Calculated properties

Within r2SCAN+rVV10, SrMg$_2$N$_2$(10$\bar{1}$1) with an Ir(111) overlayer, fit 3 is found to have a shortest interatomic distance across the interface of 1.93 Å and an interface dipole barrier of 3.09 eV. Ta$_3$N$_5$(001) with an Au(111) overlayer was studied in r2SCAN+rVV10, where its shortest interatomic distance across the interface equals 2.26 Å and its interface dipole barrier equals 1.04 eV.